Crystal, Space group, Method, Remark, Formation energy [eV/atom]
Zn4Se5O3, P-43m, WC, doubtful: it includes the strain energy of another functional's geometry, 0.11